| formula | symmetry | case | theory | result |
|---|---|---|---|---|
| Zn₂SiO₄ (zinc silicate) | I4̄2m | at 600 K | DFT-r2SCAN | lattice thermal conductivity κL 8.7 W/mK; phonon thermal conductivity of the isotopically pure crystal 8.9 W/mK; κL at 100 nm grain size 5.2 W/mK; phonon thermal diffusivity 2.9 mm²/s; CV 3.01 MJ/(m³ K); Cv-weighted anharmonic phonon linewidth as % of frequency 3.0 |
| HgCdSe₂ | P4̄m2 | at 300 K | r2SCAN+rVV10 | lattice thermal conductivity κL 0.72 W/mK; phonon thermal conductivity of the isotopically pure crystal 0.72 W/mK; κL at 100 nm grain size 0.64 W/mK; phonon thermal diffusivity 0.51 mm²/s; CV 1.40 MJ/(m³ K); Cv-weighted anharmonic phonon linewidth as % of frequency 6.1 |
| PbFCl-type NdSeF | - | at 600 K | DFT-r2SCAN | a-axis phonon thermal conductivity κph 2.3 W/mK; lattice thermal conductivity along the b axis 2.3 W/mK; κL,c 1.9 W/mK |
| SrAlGeH | P3m1 | at 600 K | DFT-r2SCAN | a-axis phonon thermal conductivity κph 4.4 W/mK; lattice thermal conductivity along the b axis 4.4 W/mK; κL,c 3.0 W/mK |